{"compound": "monoclinic HfZrO4 (HZO)", "space_group": "#7", "system": "point defect Vac_O, polar orthorhombic phase, Hf and Zr in alternate (001) planes, charge +2, on the O site with 2 Hf at 2.04 to 2.14 Å and 1 Zr at 2.17 Å", "method": "DFT-r2SCAN", "Bader charge of O (mean over 2 atoms 2.6 Å from the defect's centre) [e]": -1.35, "Bader charge of O (mean over 2 atoms 2.8 Å from the defect's centre) [e]": -1.33, "Bader charge of O (mean over 2 atoms 3.0 Å from the defect's centre) [e]": -1.31, "Bader charge of O (one atom 3.1 Å from the defect's centre) [e]": -1.34, "Bader charge of Zr (one atom 3.2 Å from the defect's centre) [e]": 2.67, "Bader charge of Zr (one atom 3.4 Å from the defect's centre) [e]": 2.68}
{"compound": "alpha-quartz SiO2", "space_group": "P3221", "system": "interstitial H", "method": "DFT-r2SCAN", "distance from the H atom to its nearest neighbour, O (charge +1) [Å]": 1.05, "distance from the H atom to its nearest neighbour, Si (charge -1) [Å]": 1.52}
{"compound": "bare Cu(111)", "system": "F atom (bonded to 3 Cu of the surface; one of 2 alike) of reacted F2 (split into 2 × F (on Cu)), coverage 1.14 per nm²", "method": "r2SCAN ΔSCF on r2SCAN+rVV10 geometries", "remark": "not checked against measurements; other products may be lower", "core-level F 1s binding-energy shift (relative to F bonded to F in gaseous F2, after adding the adsorbate-free surface's work function) [eV]": -8.88, "initial-state part of the F 1s shift (relative to F bonded to F in gaseous F2, after adding the adsorbate-free surface's work function) [eV]": -3.90, "final-state (screening) part of the F 1s shift (relative to F bonded to F in gaseous F2, after adding the adsorbate-free surface's work function) [eV]": -4.98}
{"compound": "adsorbed BCl3 on an unsupported MoS2 monolayer", "system": "coverage 0.72 per nm², intact", "method": "r2SCAN+rVV10", "net Bader charge on the adsorbate [e]": -0.01, "vacuum level shift on adsorption [eV]": -0.01}
{"compound": "yttrium–tellurium neutral-atom pair in isolation", "system": "lowest electronic state found, classical scattering by the repulsive part of the potential, by centre-of-mass energy", "method": "scalar-relativistic Hartree-Fock", "remark": "not checked against measurements", "momentum-transfer cross section (at 100 eV) [Å²]": 5.83, "momentum-transfer cross section (at 300 eV) [Å²]": 3.52, "momentum-transfer cross section (at 1000 eV) [Å²]": 1.90, "momentum-transfer cross section (at 3000 eV) [Å²]": 1.01}
{"compound": "cyclo[C(C(CH2)(CH3))CHCHC(CH2)CHCH]* + O* → cyclo[C(C(CH)(CH3))CHCHC(CH2)CHCH]* + OH* on Ru(0001)", "method": "harmonic transition-state theory on optB88-vdW//rev-vdW-DF2", "remark": "the same calculation in rev-vdW-DF2 missed its lab check on barriers", "log10 of the forward rate constant in s⁻¹ (200 °C, per site at unit coverages)": -2.5, "log10 of the forward rate constant in s⁻¹ (300 °C, per site at unit coverages)": 0.3, "log10 of the forward rate constant in s⁻¹ (400 °C, per site at unit coverages)": 2.2, "log10 of the backward rate constant in s⁻¹ (300 °C, per site at unit coverages)": 4.2}
{"compound": "I-transfer step from adsorbed AlHI2 to the Mo(110) surface, AlHI2* → AlHI* + I*", "method": "harmonic transition-state theory on rev-vdW-DF2", "remark": "this method missed its lab check on barriers", "log10 of the reaction probability per collision from the gas (300 °C)": 0.0}
{"compound": "substitutional Hf–Te vacancy complex, with Hf at the Mo site, in freestanding monolayer 2H-MoTe2", "method": "r2SCAN+rVV10", "remark": "not checked against measurements", "formation energy when neutral (from hcp Hf, bcc Mo and solid Te) [eV]": 1.55}
{"compound": "isolated Ru adatom on Ta(110) whose top layer contains In at a fraction of 1/4", "method": "DFT-PBEsol", "remark": "not checked against measurements; the added element's arrangement is assumed", "hopping diffusion barrier in the easiest direction [eV]": 1.861, "barrier for exchange with a surface atom [eV]": 1.475}
{"compound": "Re2C", "space_group": "P63/mmc", "system": "(0001) top surface, current in that plane and perpendicular to [11-20], single crystal with fully diffuse surfaces", "method": "r2SCAN + a Boltzmann size-effect model", "remark": "not checked against measurements; its bulk resistivity comes from a calculation that missed its lab check", "thin-film resistivity at 295 K (5 nm thick) [μΩ cm]": 26.5, "thin-film resistivity at 295 K (10 nm thick) [μΩ cm]": 18.8, "thin-film resistivity at 295 K (20 nm thick) [μΩ cm]": 14.8}
{"compound": "(0001)-oriented α-Al2O3 with a hydroxylated surface (15.3 bridging OH sites/nm²)", "system": "band of the antisymmetric C-H stretch of CH3 bonded to N (the higher in wavenumber of 2 such; 2 modes per cell) at the reacting site after the step O-H* + SiMe2(NMe2)2 → O-SiMe2(NMe2)* + HNMe2, 1.4 nm² cell", "method": "r2SCAN+rVV10", "remark": "the product may have lower forms", "mean length of the stretching bonds [Å]": 1.091, "Cartesian force constant between the bond's two atoms (along the bond) [eV/Å²]": 30.1}
{"compound": "interstitial hydrogen in amorphous indium gallium zinc oxide (In:Ga:Zn = 5:1:6)", "system": "charge -1, with H bonded to Zn at 1.67 Å, Zn at 1.72 Å, and 2.71 Å from the nearest O", "method": "DFT-r2SCAN", "remark": "a learned potential made the glass; this method's wavenumbers just missed their lab check", "highest harmonic wavenumber of H [cm-1]": 1537, "Bader charge of H [e]": -0.44}
{"compound": "Se-substitutional Cu in freestanding ML 2H-WSe2", "method": "DFT-HSE06", "most stable charge with Fermi level in mid gap [e]": 0.00, "highest stable charge [e]": 1, "lowest stable charge [e]": -1}
{"compound": "gas-phase dissociative electron attachment e⁻ + PH2Et → PHEt + H⁻", "method": "ωB97M-V//ωB97X-D3(BJ)", "remark": "not checked against measurements", "thermochemical threshold energy at 0 K [eV]": 2.71}
{"compound": "gaseous PtI4", "system": "name: platinum tetraiodide", "method": "B2GP-PLYP-D3(BJ)//ωB97X-D3(BJ)", "remark": "not checked against measurements; includes a large, rough spin-orbit shift", "vertical ionization energy [eV]": 8.50}
{"compound": "a free-standing (011) film of 8 cation layers cut from monoclinic (P21/c) HfO2", "system": "at -1.5% biaxial strain, bare", "method": "r2SCAN+rVV10", "remark": "not checked against measurements", "effective coordination number in cation layer 1 (counted from the surface, mean of both faces)": 5.2, "effective coordination number in cation layer 2 (counted from the surface, mean of both faces)": 6.1, "effective coordination number in cation layer 3 (counted from the surface, mean of both faces)": 6.8, "effective coordination number in cation layer 4 (counted from the surface, mean of both faces)": 6.8}
{"compound": "a-InGaO (In:Ga = 1:2)", "system": "In atom (bonded to 6 O; 2.82 Å from the defect) at interstitial H (charge -1; as a hydroxyl; nearest metals In at 2.6 Å, In at 2.8 Å, Ga at 2.9 Å, Ga at 3.0 Å and Ga at 3.4 Å)", "method": "DFT-r2SCAN", "remark": "such values missed their lab check, which had only other elements; a learned potential made the glass; metals trap two of the electrons, and in HSE06 such forms are almost never as stable as charge +1", "quadrupole coupling C_Q of ¹¹⁵In [MHz]": 167, "field-gradient asymmetry η": 0.14}
{"compound": "product complex (PC) for the ligand exchange MoF5(g) + Si2H6(g) → MoHF4(g) + SiH3SiH2F(g)", "system": "doublet", "method": "r2SCAN-D4//ωB97X-D3(BJ)", "remark": "not checked against measurements", "enthalpy at 298 K relative to the separated reactants [kJ/mol]": -46.2}
{"compound": "amorphous multicomponent oxide with In, Ga and Zn cations in a mole ratio of 1:4:1", "system": "Ga atom (with a share of the trapped electrons; neighbours O at 1.82, 1.88 and 1.91 Å; nearest metal Ga at 2.63 Å; 1.57 Å from the defect) at an O vacancy (charge 0; the missing O was bonded to 1 In and 2 Ga; nearest metals Ga at 1.6 Å, Ga at 1.7 Å, In at 2.0 Å, Ga at 3.0 Å and Ga at 3.3 Å)", "method": "HSE06 ΔSCF on r2SCAN geometries", "remark": "not checked against measurements; a learned potential made the glass", "core-level Ga 2p binding-energy shift (relative to its element's mean in the defect-free film) [eV]": -0.10}
{"compound": "cubic InP (indium phosphide)", "space_group": "#216", "system": "in tension along [110], other stresses relaxed", "method": "DFT-r2SCAN", "shortest In-P distance (among the unstrained crystal's neighbours, at the highest stress) [Å]": 2.54, "longest In-P distance (among the unstrained crystal's neighbours, at the highest stress) [Å]": 2.79}
{"compound": "4H-SiC", "space_group": "P63mc", "system": "Cd on Si's site, in its lowest form at each charge", "method": "DD-r2SCAN", "remark": "not checked against measurements", "relaxation volume (charge -1, Fermi level at the valence band top) [Å³]": 10.9, "relaxation volume (charge -1, Fermi level at the conduction band bottom) [Å³]": 10.4, "slope of the formation energy with tensile biaxial strain in the (001) plane (charge -1, Fermi level at the valence band top) [meV/%]": -229, "slope of the formation energy with tensile strain under uniaxial stress along [100] (charge -1, Fermi level at the valence band top, minimum over orientations) [meV/%]": -129, "slope of the formation energy with tensile strain under uniaxial stress along [100] (charge -1, Fermi level at the valence band top, maximum over orientations) [meV/%]": -73}
{"compound": "amorphous multicomponent oxide with In, Ga and Zn cations in a mole ratio of 3:1:2", "system": "O atom (bonded to 1 In, 2 Ga and 1 Zn; 2.67 Å from the defect) at an O vacancy holding two H (charge 0; as two H on metals; the missing O was bonded to 2 In and 1 Ga; nearest metals In at 1.8 Å, Ga at 2.1 Å, In at 2.4 Å, Ga at 3.1 Å and Zn at 3.4 Å)", "method": "LAK on r2SCAN geometries", "remark": "such values missed their lab check; a learned potential made the glass; includes a lasting rearrangement of the glass; the sign means little, as η is near 1", "quadrupole coupling C_Q of ¹⁷O [MHz]": -2.29}
{"compound": "bare Ir(111)", "system": "surface Ir atom (bonded to 9 Ir, and to Cl of the adsorbate; 0.1 Å above the adsorbate-free surface's top heavy atom; one of 2 alike) beside intact adsorbed GaCl3, coverage 0.98 per nm²", "method": "r2SCAN on r2SCAN+rVV10 geometries", "remark": "at best metastable, as a reacted form is lower", "Bader charge of Ir (ground state) [e]": 0.09, "Bader charge of Ir (with the core hole, counting its charge) [e]": -0.07}
{"compound": "amorphous multicomponent oxide with In, Ga and Zn cations in a mole ratio of 1:3:2", "system": "Zn atom (bonded to 4 O; 2.95 Å from the defect) at an O vacancy holding one H (charge +1; as H on metal; the missing O was bonded to 1 In, 1 Ga and 2 Zn; nearest metals Ga at 1.7 Å, Zn at 2.1 Å, Zn at 2.3 Å, In at 2.8 Å and Ga at 3.5 Å)", "method": "LAK on r2SCAN geometries", "remark": "such values missed their lab check; a learned potential made the glass", "quadrupole coupling C_Q of ⁶⁷Zn [MHz]": 18.4}